First-principles data

Calculations on SnC [P63mc] with PET-OMat-S (machine-learned potential) yield a lowest zone-centre optic mode frequency (negative when imaginary) of 78.86 cm-1.

With PBEsol, we obtain for ordered In₀.₇₅Ga₀.₂₅ [Cmmm] a lowest zone-centre optic mode frequency (negative when imaginary) of 31.87 cm-1.

Calculations on HgZnSSe [R3m] with CHGNet 0.3.0 (machine-learned potential) yield a lowest zone-centre optic mode frequency (negative when imaginary) of 33.16 cm-1.

With PBE, we obtain for a free-standing 2D crystal of GaTe (biaxially strained in plane by +0.75%) a lowest zone-centre optic mode frequency (negative when imaginary) of 43.30 cm-1.

With MACE-MPA-0 (machine-learned potential), we obtain for hexagonal NiTe (-0.5% (0001) biaxial strain) a lowest zone-centre optic mode frequency (negative when imaginary) of 85.52 cm-1.

Calculations on TaNb₅As₃P₃ [Cm] with PET-OMat-S (machine-learned potential) yield a lowest zone-centre optic mode frequency (negative when imaginary) of 105.7 cm-1.

With SevenNet-l3i5 (machine-learned potential), we obtain for BaCaAs [I4/mmm] a lowest zone-centre optic mode frequency (negative when imaginary) of -40.78 cm-1.

Calculations on Sc₂MgCdAl₂O₈ [Pm] with MACE-MPA-0 (machine-learned potential) yield a lowest zone-centre optic mode frequency (negative when imaginary) of 80.92 cm-1.

With PBE, we obtain for VMoN₂ [R-3m] (remark: doubtful) a lowest zone-centre optic mode frequency (negative when imaginary) of 104.2 cm-1.

Calculations on cubic perovskite CsHgF₃ with PBEsol yield a lowest zone-centre optic mode frequency (negative when imaginary) of 57.65 cm-1 and an average high-frequency dielectric constant of 3.311.

Calculations on cubic PbTiO3 [Pm-3m] (at 7.5 GPa) with CHGNet 0.3.0 (machine-learned potential) yield a lowest zone-centre optic mode frequency (negative when imaginary) of -194.2 cm-1.

With r²SCAN, we obtain for ordered Sc₀.₅In₀.₅N [P4/mmm] (uniaxial [110] strain of +0.5%) a lowest zone-centre optic mode frequency (negative when imaginary) of 155.8 cm-1.

With PBE, we obtain for ZnSiSe₃ [R3c] a lowest zone-centre optic mode frequency (negative when imaginary) of 59.88 cm-1.

With rigid-ion Morse (force field), we obtain for rutile GeO2 [P42/mnm] (+0.75% uniaxial strain along [110]) a lowest zone-centre optic mode frequency (negative when imaginary) of 218.0 cm-1.

With PBE, we obtain for NaFeN [P63mc] (-1% biaxial strain in the (10-10) plane) a lowest zone-centre optic mode frequency (negative when imaginary) of 56.21 cm-1.

Calculations on NaYF₄ [R-3m] (uniaxial [0001] strain of +1.5%) with PET-MAD-S 1.6 (machine-learned potential) yield a lowest zone-centre optic mode frequency (negative when imaginary) of 110.7 cm-1.

With PBE+D3(BJ), we obtain for SrSi₂ [P6/mmm] a lowest zone-centre optic mode frequency (negative when imaginary) of -44.65 cm-1.

With PET-OMAD-S (machine-learned potential), we obtain for TaTiCSi [R3m] a lowest zone-centre optic mode frequency (negative when imaginary) of 148.9 cm-1.

With r²SCAN, we obtain for CrAl₃ [Pm-3m] a lowest zone-centre optic mode frequency (negative when imaginary) of 238.7 cm-1.

Calculations on alpha-TiNBr [Pmmn] (-1.5% biaxial strain in the (001) plane) with PBE+D3(BJ) yield a lowest zone-centre optic mode frequency (negative when imaginary) of 68.95 cm-1.

With MACE-MPA-0 (machine-learned potential), we obtain for tetragonal ZrO₂ (uniaxial strain ∥ [001]: +2.4%, transverse dimensions constant) a lowest zone-centre optic mode frequency (negative when imaginary) of -56.51 cm-1.

Calculations on BaHg₃ [Pm-3m] with r²SCAN yield a lowest zone-centre optic mode frequency (negative when imaginary) of 16.16 cm-1.

With PBE, we obtain for a free-standing 2D crystal of MoTe₂ a lowest zone-centre optic mode frequency (negative when imaginary) of 110.9 cm-1.

With PBEsol, we obtain for ordered Ga₀.₅Al₀.₅As [P-4m2] a lowest zone-centre optic mode frequency (negative when imaginary) of 71.00 cm-1.